Calculated properties

a collision-limit estimate on ωB97M(2)//PBE0-D3(BJ) gives the gas-phase reaction Zr(GeH3)(NMe2)3 → Zr(NMe2)3 + GeH3 (remark: not checked against measurements) a log10 of an upper bound on the high-pressure rate constant in s⁻¹ (200 °C) of -13.2, a log10 of an upper bound on the high-pressure rate constant in s⁻¹ (300 °C) of -7.7 and a log10 of an upper bound on the high-pressure rate constant in s⁻¹ (400 °C) of -3.8. a collision-limit estimate on PBE0-D3(BJ) gives the gas-phase reaction Hf(nPr)4 → Hf(nPr)3 + nPr (remark: not checked against measurements) a log10 of an upper bound on the high-pressure rate constant in s⁻¹ (200 °C) of -13.4, a log10 of an upper bound on the high-pressure rate constant in s⁻¹ (300 °C) of -7.5 and a log10 of an upper bound on the high-pressure rate constant in s⁻¹ (400 °C) of -3.3. a collision-limit estimate on PBE0-D3(BJ) gives the gas-phase reaction Ni(allyl)(hfac) → Ni(hfac) + allyl (hfac: hexafluoroacetylacetonato) (remark: not checked against measurements) a log10 of an upper bound on the high-pressure rate constant in s⁻¹ (200 °C) of -5.5, a log10 of an upper bound on the high-pressure rate constant in s⁻¹ (300 °C) of -1.1 and a log10 of an upper bound on the high-pressure rate constant in s⁻¹ (400 °C) of 2.1. a collision-limit estimate on PBE0-D3(BJ) gives the gas-phase reaction GeMe3(NEtMe) → GeMe3 + NEtMe (remark: not checked against measurements) a log10 of an upper bound on the high-pressure rate constant in s⁻¹ (200 °C) of -13.0, a log10 of an upper bound on the high-pressure rate constant in s⁻¹ (300 °C) of -7.3 and a log10 of an upper bound on the high-pressure rate constant in s⁻¹ (400 °C) of -3.3. a collision-limit estimate on CCSD(T)//PBE0-D3(BJ) gives the gas-phase reaction S(NEtMe)2 → S(NEtMe) + NEtMe (remark: not checked against measurements) a log10 of an upper bound on the high-pressure rate constant in s⁻¹ (200 °C) of -1.5, a log10 of an upper bound on the high-pressure rate constant in s⁻¹ (300 °C) of 2.4 and a log10 of an upper bound on the high-pressure rate constant in s⁻¹ (400 °C) of 5.1. a collision-limit estimate on ωB97M-V//PBE0-D3(BJ) predicts that the gas-phase reaction InMe2(NHiPr) → InMe2 + NHiPr (remark: not checked against measurements) has a log10 of an upper bound on the high-pressure rate constant in s⁻¹ (200 °C) of -12.7, a log10 of an upper bound on the high-pressure rate constant in s⁻¹ (300 °C) of -6.9 and a log10 of an upper bound on the high-pressure rate constant in s⁻¹ (400 °C) of -2.9. a collision-limit estimate on CCSD(T)//PBE0-D3(BJ) gives the gas-phase reaction LaCp3(NHMe2) → LaCp3 + HNMe2 (remark: not checked against measurements) a log10 of an upper bound on the high-pressure rate constant in s⁻¹ (200 °C) of 8.7, a log10 of an upper bound on the high-pressure rate constant in s⁻¹ (300 °C) of 10.4 and a log10 of an upper bound on the high-pressure rate constant in s⁻¹ (400 °C) of 11.5. a collision-limit estimate on r2SCAN-D4//PBE0-D3(BJ) gives the gas-phase reaction TiF(OMe)3 → TiF(OMe)2 + OMe (remark: not checked against measurements) a log10 of an upper bound on the high-pressure rate constant in s⁻¹ (200 °C) of -24.2, a log10 of an upper bound on the high-pressure rate constant in s⁻¹ (300 °C) of -16.5 and a log10 of an upper bound on the high-pressure rate constant in s⁻¹ (400 °C) of -11.0. a collision-limit estimate on ωB97M-V//PBE0-D3(BJ) predicts that the gas-phase reaction LaCl2 → LaCl + Cl (remark: not checked against measurements; spin-contaminated; a ground state's spin is unsure) has a log10 of an upper bound on the high-pressure rate constant in s⁻¹ (200 °C) of -40.5, a log10 of an upper bound on the high-pressure rate constant in s⁻¹ (300 °C) of -30.7 and a log10 of an upper bound on the high-pressure rate constant in s⁻¹ (400 °C) of -23.9. a collision-limit estimate on ωB97M(2)//PBE0-D3(BJ) predicts that the gas-phase reaction [AlH2(NMe2)]2 → 2 AlH2(NMe2) (remark: not checked against measurements) has a log10 of an upper bound on the high-pressure rate constant in s⁻¹ (200 °C) of -5.5, a log10 of an upper bound on the high-pressure rate constant in s⁻¹ (300 °C) of -1.2 and a log10 of an upper bound on the high-pressure rate constant in s⁻¹ (400 °C) of 1.8. a collision-limit estimate on CCSD(T)//PBE0-D3(BJ) predicts that the gas-phase reaction [PbI2]2 → 2 PbI2 (remark: not checked against measurements) has a log10 of an upper bound on the high-pressure rate constant in s⁻¹ (200 °C) of 6.4, a log10 of an upper bound on the high-pressure rate constant in s⁻¹ (300 °C) of 8.8 and a log10 of an upper bound on the high-pressure rate constant in s⁻¹ (400 °C) of 10.4. a collision-limit estimate on PBE0-D3(BJ) predicts that the gas-phase reaction Mo(O)Me4 → Mo(O)Me3 + Me (remark: not checked against measurements) has a log10 of an upper bound on the high-pressure rate constant in s⁻¹ (200 °C) of 5.1, a log10 of an upper bound on the high-pressure rate constant in s⁻¹ (300 °C) of 7.5 and a log10 of an upper bound on the high-pressure rate constant in s⁻¹ (400 °C) of 9.3.